DFT results

r²SCAN molecular dynamics run on clean Si(100)-p(2×2) buckled-dimer surface after addition of 10.2 Cl atoms per nm², recoil ejection of Cl from the surface, topmost Cl, bonded to 1 surface Si atom, initial velocity along the outward normal, 1.18 nm² supercell, T = 0 K (remark: this method missed its lab check on differences between elements' cohesive energies; may be off, as the trajectory didn't conserve energy well; from the kinematics of one elastic head-on hit from behind, so not a sputtering threshold) finished: minimum He ion energy to give the threshold recoil = 10.1 eV, minimum Ne ion energy to give the threshold recoil = 3.97 eV, minimum Ar ion energy to give the threshold recoil = 3.68 eV, minimum Kr ion energy to give the threshold recoil = 4.39 eV, minimum Xe ion energy to give the threshold recoil = 5.48 eV, minimum electron energy to give the threshold recoil = 56.2 keV